Calculated properties

monoclinic Ba4Ca3MgGe4 (Pm); PET-OMAD-S (machine-learned potential); polycrystalline transverse sound velocity 2.031 km s⁻¹; ΘD (elastic) 214.1 K
(010)-oriented orthorhombic MgCd2Hg2Te5 surface (Imm2), 6.9 Å film; DFT-HSE06; ⟨dNN⟩ 2.781 angstrom; distance between the top and bottom atomic planes of the slab 5.029 angstrom; smallest interatomic separation 2.733 angstrom
orthorhombic La3PSe2 (Immm); HSEsol; computed Eg 0.00 eV
ZrTi5Co4Si6 (Amm2); MACE-MPA-0 (machine-learned potential); formation energy from the elements -0.80 eV atom⁻¹